Calculated properties

a free-standing (001) film of 6 cation layers cut from polar orthorhombic (Pca21) HfO2, polar axis c, in-plane lattice relaxed, with areas as cut, with 1 × (OH⁻ added on the positive face and H⁺ added on the negative face) per 26 Å² cell | PBEsol on r²SCAN+rVV10 geometries (remark: not checked against measurements) | surface formation energy (mean of both faces, relative to the crystal and free H2O at 0 K) 1.23 J/m2 | E_form from bulk monoclinic P21/c and free molecular H₂O at 0 K 394.4 meV per cation | E(parent bulk) − E(monoclinic P21/c bulk) 60.0 meV per cation
polar o-phase (Pca21) Hf₀.₅Zr₀.₅O₂ (101) film with 8 layers of metal ions and vacuum on both sides, spontaneous polarization along c, Hf/Zr/Hf/Zr plane sequence, 4 H₂O/37 Å² adsorbed on each face, 1 H⁺/37 Å² shifted from the + face to the − face | r²SCAN on r²SCAN+rVV10 geometries (remark: not checked against measurements) | surface formation energy (mean of both faces, relative to the crystal and free H2O at 0 K) -0.49 J/m2 | E_form from bulk monoclinic P21/c and free molecular H₂O at 0 K -85.1 meV per cation | E(parent bulk) − E(monoclinic P21/c bulk) 54.6 meV per cation | cumulative H₂O adsorption energy per cell on the initially bare film (negative if energetically favoured) -11.199 eV
a free-standing (111) film of 2 cation layers cut from monoclinic (P21/c) ZrO2, bare | one-shot HSE06 on r²SCAN+rVV10 orbitals and geometries (remark: not checked against measurements) | surface formation energy (mean of both faces) 1.22 J/m2 | energy above the bulk monoclinic (P21/c) polymorph 941.8 meV per cation